Simulation summary

formula  system  theory  remark  initial-state Zn 1s core-level binding energy shift relative to the Zn average in the defect-free film [eV]  initial-state contribution to the Zn 1s binding energy shift, referenced to the same atom with no defect present [eV]
amorphous InGaZnO<sub>4</sub> with a low mass density of 4.75 g cm⁻³  Zn atom (bonded to 4 O; 2.47 Å from the defect) at interstitial H (charge -1; as a hydroxyl; nearest metals Zn at 2.5 Å, In at 2.8 Å, Ga at 2.9 Å, In at 2.9 Å and Ga at 3.5 Å)  r²SCAN  not checked against measurements; a learned potential made the glass; it may ionize in a larger cell; metals trap two of the electrons, and in HSE06 such forms are almost never as stable as charge +1; includes a lasting rearrangement of the glass; without the cell's charged background, about 0.2 eV higher per unit of positive charge; with the core hole its sign may differ  -0.04  0.13